Calculated properties

According to HSE06 hybrid DFT, the (001) surface plane of tetragonal CoCu8 [#139] (5.3 Å film) has a theoretical energy band gap of 0.0 eV. According to DFT (PBEsol), the (010) surface plane of monoclinic BaRuCoO5 [#15] (9.3 Å film) (remark: doubtful) has a surface energy of 1.6 J m⁻². According to r²SCAN+D3(BJ)-ATM, tetragonal RuNbO4 [#113] has a mean density of states in a window of roughly ±0.4 eV centred on EF of 0.351 states/eV per atom. According to PBEsol0, Bi-site Sb (next to 6 Te) in trigonal GeBi4STe6 [#164] (1 in 12) has a theoretical largest spacing between adjacent energy levels near the Fermi level of 1.263 eV and a theoretical occupied-unoccupied gap of 1.263 eV. According to SOGGA, rhombohedral Ti2Co3Ir3 [#166] has a volume of 13 Å³ per atom. According to HSE06 hybrid DFT, monoclinic ordered CrIn2Se3.5S0.5 [#8] has a mean density of states in a window of roughly ±0.4 eV centred on EF of 0.197 states/eV per atom, a DOS spin polarization near EF of 14.53 % and a largest local magnetic moment (spin contribution) of 3.327 μ_B. According to DFT (PBEsol), a (11-20)-oriented film of BaLaAu4 (about 7 Å thick (on the ordered crystal's own axes), with Cu for the outermost Au) has a work function Φ of 3.2 eV. At the DFT (PBEsol) level, Nb substituting for Ti (site 2 of 3) in Ti5Ru6Zn [C2/m] (1 in 10) shows a mean density of states in a window of roughly ±0.4 eV centred on EF of 0.465 states/eV per atom. At the DFT (PBEsol) level, neutral Li at an interstitial site in triclinic Ga5AlPSb5 [#1] (24-atom cell, from the pure elements) (remark: doubtful) shows an E_form of -0.4 eV. According to r2SCAN meta-GGA, monoclinic CaMg3C6 [#6] has an electron band mass of 0.58 mₑ. At the DFT-LDA level, a neutral vacancy on the Sc sublattice in hexagonal ScRuGa [#189] (27-atom cell) shows a mean density of states in a window of roughly ±0.4 eV centred on EF of 0.596 states/eV per atom. At the PBEsol+DMFT level, tetragonal FeCo2PtN [#123] shows a largest local d moment surviving at long times in the paramagnet of 2.460 μ_B and a maximum instantaneous local moment of a d shell of 2.739 μ_B. According to rVV10, the (10-11) surface of Mg8ScPt6 [R-3] (12.3 Å film) (remark: doubtful: it includes the strain energy of another functional's geometry) has a surface energy of 1.3 J m⁻². According to HSE06 hybrid DFT, a neutral Ti vacancy (site 1 of 2) in Ti4InGeC2 [P-6m2] (32-atom cell) (remark: doubtful: the average over energy may be far from the value at the Fermi level itself, and can even change the other way) has a mean density of states in a window of roughly ±0.4 eV centred on EF of 0.293 states/eV per atom. At the r²SCAN+rVV10 level, Bi-site Se (site 1 of 2) in trigonal ordered Rb1.5K0.5NaBi [#156] (1 in 8) (remark: doubtful: it includes the strain energy of another functional's geometry) shows an energy of substitution of -1.0 eV. According to rSCAN, a neutral vacancy on the Pt sublattice in cubic LiHfPtAl [#216] (32-atom cell, from the pure elements) (remark: doubtful: it includes the strain energy of another functional's geometry) has an E_form of 5.7 eV.